First-principles data

According to DFT (r2SCAN), Ba2O3Sn in Pnma has an enthalpy of formation of -2.45 eV/atom. According to r²SCAN+rVV10, LaMgInTe4 in I-4 has an enthalpy of formation of -1.02 eV/atom. According to DFT (r2SCAN), Fe8Nb2Sc3Zn2 in I-4 has an enthalpy of formation of -0.08 eV/atom. At the DFT (r2SCAN) level, RhPdCu2 in Fm-3m shows an enthalpy of formation of 0.05 eV/atom. At the r²SCAN+rVV10 level, Al2Be3C3 in P63/mmc shows an enthalpy of formation of -0.17 eV/atom. According to DFT (r2SCAN), Mo3N4 in Cmc21 has an enthalpy of formation of -0.52 eV/atom. According to DFT (r2SCAN), GeSi2N4 in P21/m has an enthalpy of formation of -0.90 eV/atom. According to r²SCAN+U, AgO5V2 in P-1 has an enthalpy of formation of -2.02 eV/atom. According to r²SCAN+rVV10, C25F10K2NNiP in P1 has an enthalpy of formation of -0.92 eV/atom. At the r²SCAN+rVV10 level, Y4Sb3As in Pm-3m shows an enthalpy of formation of -1.47 eV/atom. According to DFT (r2SCAN), AuCuS2Zn in R3m has an enthalpy of formation of -0.40 eV/atom. According to hybrid DFT (HSE06), CoO3Rb2 in Cmce has an enthalpy of formation of -1.31 eV/atom. At the DFT (r2SCAN) level, F15Ni3Sc in C2 (spin-restricted) shows an enthalpy of formation of -2.11 eV/atom. At the DFT (r2SCAN) level, PtAu2MoO6 in C2/c shows an enthalpy of formation of -0.94 eV/atom. According to r²SCAN+rVV10, pyroxene-type BiGaO3 has an enthalpy of formation of -1.74 eV/atom. According to r²SCAN+rVV10, Pt4CuSb3 in P63/mmc has an enthalpy of formation of -0.35 eV/atom.